Calculated properties

NaAgCu2Zr2S6 in C2/m, 2 + 2 superlattice | HSE06 | calculated VBM–CBM gap: 1.44 eV